First-principles data

Within DFT (LDA), wurtzite Al0.75Sc0.25N in which Ca replaces 2.08% of the cations and O replaces 2.08% of the anions (zero stress, one Al35Sc12CaN47O special quasirandom structure (SQS)) (remark: not checked against measurements) is found to have a lattice constant a of 3.213 Å and a lattice constant c of 4.953 Å.